DFT results

[PBEsol] Cd2Hg2TeSe3 in P3m1: energy of mixing ΔE_mix (reference states: CdHgTe2 and CdHgSe2, both in space group P3m1) = 5.731 meV per atom